According to optB86b-vdW, an ultrathin sheet of GaS (gallium(II) sulfide) has an ionization energy of 6.40 eV.